1. ZrTi2H4 [Fd-3m], r2SCAN structure: r2SCAN + Boltzmann transport with a constant mean free path (remark: not checked against measurements; its Fermi surface is small, so slight doping could change this greatly) orbital magnetoresistance with the field perpendicular to the current (three-axis average, field × mean free path = 100 T nm) 17 %, orbital magnetoresistance with the field perpendicular to the current (three-axis average, field × mean free path = 1000 T nm) 390 %, ordinary (orbital) longitudinal magnetoresistance averaged over three axes at a field–mean-free-path product of 100 T nm 7.2 %, ordinary (orbital) longitudinal magnetoresistance averaged over three axes at a field–mean-free-path product of 1000 T nm 58 %
2. wurtzite-type GaN containing Hf at 18.8% of cation sites and charge-balancing cation vacancies at 6.25% of cation sites, cell and ions relaxed to zero stress, one Ga36Hf9N48 SQS cell, single ferroelectric domain: r2SCAN meta-GGA (remark: the same calculation in r2SCAN+rVV10 missed its lab check; functionals disagree widely) piezoelectric coefficient d33 6.5 pm/V, d33,f with in-plane substrate clamping, along c 4.14 pm/V
3. tetragonal hafnia, Gd-for-Hf substitution: HSE06 hybrid DFT (remark: this charge state isn't settled) shortest Gd–O separation, defect charge +1 2.20 angstrom, Gd off-site displacement, q = +1 0.05 angstrom, shortest Gd–O separation, defect charge -1 2.26 angstrom, Gd off-site displacement, q = -1 0.01 angstrom
4. wurtzite AlN co-doped with Mg (4.17% of cation sites) and Ti (4.17% of cation sites), cell relaxed to zero stress, single Al44Mg2Ti2N48 SQS, all units switched together via the layered hexagonal phase: DFT-LDA (remark: not checked against measurements) energy barrier to polarisation reversal, ΔEb 154.1 meV per formula unit, energy of the switched state relative to the initial state, with the dopant sites unchanged 1.8 meV per formula unit, spontaneous polarization Ps (half the switched charge along c) 133.3 μC cm⁻²
5. pristine Co(0001), Cl atom (bonded to 3 Co of the surface; one of 2 alike) of reacted AlCl3 (split into AlCl (on Co) and 2 × Cl (on Co)), adsorption density 1.19 nm⁻²: RPBE ΔSCF on r2SCAN+rVV10 geometries (remark: not checked against measurements; other products may be lower) BE(Cl 2p3/2) + Φ(adsorbate-free surface) − BE(Cl 2p3/2, Cl bonded to Al in AlCl3 gas) -2.89 eV
6. O interstitial near the interfaces of a ZrO2/SiO2/Si(001) gate stack, 3.2 Å into the amorphous ZrO2 from interface 3, the second interface of SiO2 with ZrO2, bonded to 3 Zr at charge -2, Fermi level at the VBM of Si, against O2 molecules: HISS (remark: one site in one model; not converged with the cell's size; not checked against measurements) E_form(q = -2) -2.46 eV
7. an isolated pair of neutral F and Cs atoms, lowest electronic state found, the interaction energy over the bare nuclei's repulsion: scalar-relativistic r2SCAN (remark: not checked against measurements) screening function φ(0.2 Å) 0.249, screening function φ(0.25 Å) 0.191, screening function φ(0.3 Å) 0.152, screening function φ(0.35 Å) 0.124, screening function φ(0.4 Å) 0.101, screening function φ(0.45 Å) 0.0821
8. Mg/Nb co-doped zinc-blende GaN (16.7% Mg and 8.33% Nb, as fractions of cation sites), 0 GPa, Ga36Mg8Nb4N48 quasirandom supercell, single configuration: r2SCAN+rVV10 (remark: not checked against measurements) energy relative to the wurtzite phase 79.8 meV per formula unit
9. polar orthorhombic (Pca21) HfO2 with Sc on 6.25% of the cation sites and compensating vacancies on 1.56% of the O sites, (111) film with εxx = εyy = -3% in the film plane, one quasirandom Hf30Sc2O63 supercell, monodomain, index 1 for the long axis, index 3 for the polarization direction relative to fluorite: DFT (PBEsol) (remark: not checked against measurements) elastic stiffness coefficient c44 (Voigt notation) 87 GPa, elastic stiffness coefficient c55 (Voigt notation) 94 GPa, elastic stiffness coefficient c66 (Voigt notation) 131 GPa
10. Ge–Ge bond oxidation in GeH2(GeH3)-GeH3 (a germanium cluster model) by H2O2 in aqueous solution, 3 additional explicit water molecules, 1 M etchant, single-step oxidation: PBE0-D3(BJ)/SMD//B3LYP-D4 (remark: this method missed its lab check; the change with temperature is unreliable; B3LYP-D4 and ωB97M-V disagree, so the saddle may be misplaced; ωB97M-V's barriers for Ge and SiGe are far above those from measured etch rates) log10(k_Eyring/s⁻¹) per bond at 80 °C with 1 mol/L etchant -11.0
11. gas-phase reaction SiH2Cl2 → SiHCl + HCl: transition-state theory on PBE0-D3(BJ) with Lindemann falloff (remark: the same calculation in ωB97M-V missed its lab check on main-group rates; the saddle lies below the separated products) log10 of the pressure-dependent rate constant in s⁻¹ at 300 °C and 100 Pa of N2 -12.1
12. tungsten carbide [P-6m2, no. 187], Ni diffusion by exchange with a vacancy, occupying the C lattice site, associated with a missing C atom: HSE06 on r2SCAN geometries (remark: not checked against measurements; a hybrid on so coarse a k-mesh is unreliable in a metal; activation energies built on it missed their lab check) barrier to migration parallel to the (001) plane 3.03 eV
13. wurtzite aluminum nitride [P63mc, no. 186], Al-on-N antisite, charge -1, spin 1/2, about Cs symmetry, nucleus: Al with 3 N at 1.89 to 1.90 Å and 1 Al at 2.25 Å, 2.25 Å from the atom with the most spin: HSE06 hybrid DFT (remark: the isotropic part lacks core polarization) smallest-magnitude principal component of A(²⁷Al) -24.1 MHz, ²⁷Al principal hyperfine constant Aii (middle in magnitude) -25.4 MHz, largest-magnitude principal component of A(²⁷Al) -27.9 MHz
14. intact In–O bond near the amorphous HfO2/amorphous InGaZn4O7 interface, 0.7 Å into the amorphous InGaZn4O7 from interface 2, total charge 0, reaction: among the atoms of In-O + HF, a step that breaks Ga-F, Zn-O, Zn-O, Zn-O, O-Hf, Hf-O, Hf-O and O-H and forms Zn-F, Zn-O, Zn-O, O-Hf, O-Hf, Hf-O, Hf-O and O-H: r2SCAN+rVV10 (remark: one path at one site in one model; a more direct path may be much lower; an end point may not be fully relaxed; may include a change elsewhere in the stack; more than one step, with one saddle converged; not checked against measurements) TS energy referenced to the separated reactants, neutral site and gas-phase HF -0.12 eV
15. the reaction C2H5* → CH3* + CH2* on Ru/Si-terminated CsCl-type RuSi(110): rev-vdW-DF2 (remark: not checked against measurements) ΔEr (each adsorbed species calculated separately) 0.66 eV
16. sublimation Ga2(C8H15N2)2(Me)4(s) → Ga2(C8H15N2)2(Me)4(g) (C8H15N2 has SMILES CC(C)(C)N=C1CCC[N-]1), molecular crystal, SG P21/c, 4 f.u./primitive cell, hypothetical packing modeled on the Al analog: r2SCAN+rVV10//rev-vdW-DF2 (remark: the same calculation in rev-vdW-DF2 missed its lab check on differences between like compounds) ΔE_sub (static, no vibrations) 148.3 kJ/mol, subl. enthalpy (298 K, ΔE_static − 2RT approximation) 143.4 kJ/mol
17. a-SiC:H (42 at.% H, Si40C44H60), reaction Si-Si + HF → Si-F + H-Si of one molecule with one Si-Si bond, for cleavage of one typical 2.21 Å bond between the Si under attack (bound to 1 H, 2 C, 1 Si) and the departing Si (bound to 3 C, 1 Si, at 88°, 100° and 115° to that bond): r2SCAN on r2SCAN+rVV10 geometries (remark: not checked against measurements; the glass is a bond-switching model) initial-state energy (molecule next to the bond) referenced to the free gas and the bare glass -0.27 eV
18. the gas-phase dissociative electron attachment e⁻ + AlMe(acac) → AlMe + acac⁻, acac: acetylacetonato: PBE0-D3(BJ)//ωB97X-D3(BJ) (remark: not checked against measurements) thermochemical onset at 0 K 1.42 eV
19. beta-gallium(III) oxide, B-for-Ga substitution, uncharged defect, B shifted from the tet. Ga position on relaxation, directional avg.: r2SCAN + T-matrix and Boltzmann transport (remark: this method missed its lab check) lattice thermal conductivity (LTC) with 1 × 10^17 defects/cm^3 at room temperature 18.7 W m-1 K-1, phononic thermal conductivity at room temperature with 1 × 10¹⁸ defects per cubic centimeter 18.7 W m-1 K-1, lattice thermal conductivity (LTC) with 1 × 10^19 defects/cm^3 at room temperature 18.4 W m-1 K-1, phononic thermal conductivity at room temperature with 1 × 10²⁰ defects per cubic centimeter 16.1 W m-1 K-1, lattice thermal conductivity at room temperature for a defect concentration of 1 × 10²¹ cm⁻³ 9.55 W m-1 K-1
20. single Mo atom adsorbed on Ta(110) at a biaxial strain of −1.5%: r2SCAN+rVV10 (remark: not checked against measurements) lowest-barrier direction's hop activation energy 0.573 eV
21. gas-phase dissociative electron attachment e⁻ + SiH2(OMe2) → SiH(OMe2)⁻ (as loosely held pieces) + H: PBE0-D3(BJ)//ωB97X-D3(BJ) (remark: not checked against measurements) thermochemical onset at 0 K 2.39 eV
22. RhSi(011) surface reaction SiClOC(CH3)(CHC(CH3)(O)) → SiOC(CH3)(CHC(CH3)(O)) + Cl (all species adsorbed, Si termination, MnP prototype, axes b < a < c): harmonic transition-state theory on optB88-vdW//rev-vdW-DF2 (remark: the same calculation in rev-vdW-DF2 missed its lab check on barriers) decadic logarithm of the forward rate coefficient in s⁻¹ at 200 °C 8.0, decadic logarithm of the forward rate coefficient in s⁻¹ at 300 °C 8.8, decadic logarithm of the forward rate coefficient in s⁻¹ at 400 °C 9.4, log10 of the backward rate constant in site⁻¹ s⁻¹ at 300 °C and unit coverages 11.9
23. melt-quenched Ti3SiN4 interlayer about 10 Å thick between bcc Mo(110) electrodes, lowest total energy among 3 small samples, stack order bottom → top, close-packed rows aligned parallel: r2SCAN meta-GGA (remark: this method missed its lab check; a learned potential made the glass) lowest unrelaxed work of separation among the cuts 4.03 J/m², relaxed work of separation at the weakest rigid cut 2.72 J/m², rigid work of adhesion of the bottom Mo/Ti3SiN4 interface 6.50 J/m², rigid-cut work of separation, Ti3SiN4/upper Mo 5.44 J/m²
24. gas-phase dissociative electron attachment e⁻ + AlMe(AsH3) → Al(AsH3)⁻ + CH3: ωB97M-V//ωB97X-D3(BJ) (remark: not checked against measurements) thermochemical onset at 0 K 2.65 eV
25. cubic boron arsenide [F-43m, no. 216], N-for-As substitution, neutral defects at 1e20 cm⁻³: r2SCAN + T-matrix and Boltzmann transport (remark: this method missed its lab check) average defect scattering rate of 1.5 THz phonons from the force-constant difference alone 0.028 ns⁻¹, average defect scattering rate of 2 THz phonons from the force-constant difference alone 0.089 ns⁻¹, average defect scattering rate of 3 THz phonons from the force-constant difference alone 0.63 ns⁻¹, average defect scattering rate of 4 THz phonons from the force-constant difference alone 3.3 ns⁻¹, average defect scattering rate of 6 THz phonons from the force-constant difference alone 32 ns⁻¹, average defect scattering rate of 8 THz phonons from the force-constant difference alone 76 ns⁻¹
26. pristine Mo(110), O atom (bonded to C and Si, and to Mo of the surface) of intact adsorbed SiMe3(OEt), adsorption density 0.89 nm⁻²: RPBE ΔSCF on r2SCAN+rVV10 geometries (remark: not checked against measurements) core-level O 1s binding-energy shift (relative to O bonded to C and Si in gaseous SiMe3(OEt), after adding the adsorbate-free surface's work function) -0.01 eV
27. MoCl5 precursor or reactant on an unpassivated β-Mo2N(001) surface, not dissociated, surface concentration 0.69E14 cm-2: rev-vdW-DF2 (remark: the surface is metastable, as it has a lower form) shortest bond from adsorbate Cl to surface Mo 2.42 angstrom
28. amorphous In-Ga oxide (In:Ga = 2:1), In atom (with a share of the trapped electrons; neighbours O at 2.08, 2.13, 2.19, 2.29 and 2.42 Å; nearest metal In at 3.03 Å; 2.13 Å from the defect) at an O vacancy (charge 0; the missing O was bonded to 4 In; nearest metals In at 1.9 Å, In at 2.1 Å, In at 2.2 Å, In at 2.6 Å and In at 3.6 Å): HSE06 on r2SCAN geometries (remark: such values missed their lab check, which had only other elements; a learned potential made the glass; it may ionize in a larger cell) ¹¹⁵In NQCC (C_Q) -198 MHz, EFG tensor asymmetry 0.58
29. bare monoclinic ZrO2(-111), ordered monolayer of the phosphonic acid C10H6F17O3P (R-PO(OH)2 → RPO3H* + H*, R = 1H,1H,2H,2H-perfluorodecyl, H* on a surface anion), 2.25 molecules per nm², 1 per cell: rev-vdW-DF2 (remark: not checked against measurements; protons moved, so the layer isn't quite the equation's product) energy change per molecule on reaction of the gas with the uncoated surface (negative if energy is released) -4.02 eV, ΔE_rxn per unit area (vs uncoated surface + gas, negative if exothermic) -9.1 eV/nm²
30. the second intermediate in the aqueous cleavage of the Ge-Ge bond of GeH2F-GeH3 (a cluster model of germanium) by water, 3 further explicit waters, in pure water, associative path; at this point: with the bond broken and a new group on the center: B3LYP-D4/C-PCM Ge–Ge(leaving group) distance 4.659 angstrom, new Ge–O bond length 1.791 angstrom, bond angle between the newly attached and departing groups 46 degrees
31. cyclo[CH(CH3)CH2CH2CH2CH2]* on Rh(111): RPBE//rev-vdW-DF2 (remark: the same calculation in rev-vdW-DF2 missed its lab check) energy of adsorption (negative = exothermic) 0.36 eV, formation energy referenced to gas-phase CH4 and H2 5.22 eV
32. amorphous Al2O3 with 7.2×10¹⁴ OH/cm², reaction [C5H7O2]* + Mo(NMe2)4 → NMe2* + [C5H7O2]Mo(NMe2)3* (Mo(NMe2)4 = tetrakis(dimethylamido)molybdenum) at a full inhibitor layer of acetylacetone (enol) (bound by Hacac + OH* → C5H7O2* + H2O; 3.6 per nm²), less one molecule per cell,, supercell area 1.11 nm², p_gas = 10 Pa: transition-state theory on HSE06-D3(BJ)//r2SCAN+rVV10 (remark: not checked against measurements; a higher saddle may lie on the way; an unconfirmed saddle; one patch of a glass that a learned potential made; the product can fall back, so it assumes a further step that takes 1 s; the slab has a lower form; with estimated vibrations) log10(net TOF / s⁻¹) at 150 °C, without competing reactions -31.7, log10(net TOF / s⁻¹) at 250 °C, without competing reactions -29.1, log10(net TOF / s⁻¹) at 350 °C, without competing reactions -27.4